First-principles data

Q: What does r2SCAN meta-GGA give for Zr2N2O (I4/mmm) (remark: doubtful)?
A: The hole mass (harmonic mean over directions) is 0.754 m_e.

Q: What does SOGGA give for tetragonal BrClO2Sc2 (P4mm) (remark: doubtful)?
A: The hole mass (harmonic mean over directions) is 0.921 m_e.

Task: estimate the r2SCAN meta-GGA result for monoclinic C6HfSi4Ti (Cm).
Answer: hole mass (harmonic mean over directions) 1.045 m_e

Task: estimate the SCAN+rVV10 result for Ba2ScAuO4 (P4/mmm).
Answer: hole mass (harmonic mean over directions) 0.941 m_e